{"compound": "Zn3SiO5", "space_group": "P21, monoclinic", "method": "r²SCAN", "electronic contribution to the dielectric constant": 3.20, "lowest zone-center optical phonon frequency [cm^-1]": 50, "highest phonon frequency at Γ with the non-analytical term correction [cm^-1]": 1016, "average frequency of the IR-active modes [cm^-1]": 286}
{"compound": "NbOF3", "space_group": "Cc, monoclinic", "method": "r²SCAN", "electronic contribution to the dielectric constant": 2.97, "lowest zone-center optical phonon frequency [cm^-1]": 97, "highest phonon frequency at Γ with the non-analytical term correction [cm^-1]": 940, "average frequency of the IR-active modes [cm^-1]": 191}